First-principles data

Q: What does r2SCAN+rVV10 and r2SCAN give for In2Se5 (Cc) (remark: signs depend on the cell's orientation)?
A: The piezoelectric modulus e31 is -0.12 C/m2, the piezoelectric modulus e32 is -0.10 C/m2, the piezoelectric modulus e33 is 0.23 C/m2 and the piezoelectric modulus e35 is -0.51 C/m2.

Q: What does r²SCAN give for NbO8ScSi2 (I-4m2) (remark: signs depend on the cell's orientation)?
A: The piezoelectric modulus e15 is 0.64 C/m2 and the piezoelectric modulus e31 is 0.31 C/m2.

Task: estimate the r2SCAN and HSE06 result for alpha-copper dinitrate (remark: signs depend on the cell's orientation).
Answer: piezoelectric modulus e15 0.02 C/m2, piezoelectric modulus e24 -0.10 C/m2, piezoelectric modulus e31 0.01 C/m2, piezoelectric modulus e32 -0.20 C/m2 and piezoelectric modulus e33 -0.08 C/m2

Task: estimate the r²SCAN result for Bi2PtRuZr2 (I-42d) (remark: signs depend on the cell's orientation).
Answer: piezoelectric modulus e14 0.59 C/m2 and piezoelectric modulus e36 0.82 C/m2

Task: estimate the r²SCAN result for Al2MgO16Si6 (P1) (remark: signs depend on the cell's orientation).
Answer: piezoelectric modulus e31 0.11 C/m2, piezoelectric modulus e32 0.06 C/m2, piezoelectric modulus e33 -0.06 C/m2, piezoelectric modulus e34 -0.03 C/m2, piezoelectric modulus e35 -0.01 C/m2 and piezoelectric modulus e36 0.04 C/m2

Q: What does r2SCAN+rVV10 and r2SCAN give for AgIn2SbTe2 (Cmc2_1) (remark: signs depend on the cell's orientation)?
A: The piezoelectric modulus e15 is -0.04 C/m2, the piezoelectric modulus e24 is 0.09 C/m2, the piezoelectric modulus e31 is -0.12 C/m2, the piezoelectric modulus e32 is -0.11 C/m2 and the piezoelectric modulus e33 is -0.18 C/m2.

Task: estimate the PBEsol+U result for NiO6RhTe (P4_2nm) (remark: signs depend on the cell's orientation).
Answer: piezoelectric modulus e15 0.46 C/m2, piezoelectric modulus e31 0.05 C/m2 and piezoelectric modulus e33 -0.26 C/m2

Task: estimate the r2SCAN+rVV10 and r2SCAN result for GaInSe3TeZn (P1) (remark: signs depend on the cell's orientation).
Answer: piezoelectric modulus e31 0.04 C/m2, piezoelectric modulus e32 -0.05 C/m2, piezoelectric modulus e33 0.00 C/m2, piezoelectric modulus e34 0.02 C/m2, piezoelectric modulus e35 0.03 C/m2 and piezoelectric modulus e36 -0.18 C/m2

Q: What does r2SCAN+rVV10 and r2SCAN give for cadmium(II) selenide (P6_3mc) (remark: signs depend on the cell's orientation)?
A: The piezoelectric modulus e15 is -0.14 C/m2, the piezoelectric modulus e31 is -0.15 C/m2 and the piezoelectric modulus e33 is 0.29 C/m2.

Q: What does r²SCAN give for BeCdS2 (I-42d) (remark: signs depend on the cell's orientation)?
A: The piezoelectric modulus e14 is 0.17 C/m2 and the piezoelectric modulus e36 is 0.18 C/m2.

Q: What does r2SCAN+rVV10 and r2SCAN give for Pb2Se5 (P1) (remark: signs depend on the cell's orientation)?
A: The piezoelectric modulus e11 is 1.90 C/m2, the piezoelectric modulus e12 is 0.74 C/m2, the piezoelectric modulus e13 is 0.83 C/m2, the piezoelectric modulus e14 is -0.03 C/m2, the piezoelectric modulus e15 is 0.02 C/m2 and the piezoelectric modulus e16 is -0.54 C/m2.

Task: estimate the r2SCAN and HSE06 result for Ba7Nb3O15 (P1) (remark: signs depend on the cell's orientation).
Answer: piezoelectric modulus e21 -0.03 C/m2, piezoelectric modulus e22 0.00 C/m2, piezoelectric modulus e23 0.07 C/m2, piezoelectric modulus e24 0.03 C/m2, piezoelectric modulus e25 0.05 C/m2 and piezoelectric modulus e26 -0.30 C/m2